Simulation summary

[r2SCAN+rVV10] AbC CaB-stacked PtSSe on SnS2, with PtSSe ordered S-Pt-Se from the bottom, stacking listed bottom to top, anions in uppercase, layers strained to a common in-plane lattice constant (remark: not checked against measurements): interlayer sliding energy measured from the AbC AbC registry = 88.86 meV per unit cell, distance from the top atomic plane of the lower layer to the bottom atomic plane of the upper layer = 3.719 angstrom, potential step (top vacuum minus bottom vacuum) = 670.9 mV
[r2SCAN+rVV10] SnSSe (Se-Sn-S from the bottom) on ZrS2 bilayer midway between AbC AbC and AbC BcA stacking, stacking listed bottom to top, anions in uppercase, layers strained to a common in-plane lattice constant (remark: not checked against measurements): interlayer sliding energy measured from the AbC AbC registry = 18.52 meV per unit cell, distance from the top atomic plane of the lower layer to the bottom atomic plane of the upper layer = 3.224 angstrom, potential step (top vacuum minus bottom vacuum) = -270.3 mV